First-principles data

With r2SCAN+rVV10, we obtain for SrCuInS3 (#63) a net spin moment of 0.00 Bohr magnetons per atom.